First-principles data

Q: What does r²SCAN+U give for BaMn(PO$_{4}$)$_{2}$ [P$\bar{3}$]?
A: The in-plane (ab) hole effective mass is 3.9 m0 and the m$_{h}$* (∥ c) is 4.0 m0.

Task: estimate the r²SCAN+rVV10 result for CdB12H12 [Cc].
Answer: effective hole mass m$_{h}$ parallel to [101] 1.3 m0, hole effective mass along the b axis 1.6 m0 and hole effective mass m$_{h}$* at 27° to the [10$\bar{1}$] axis 6.9 m0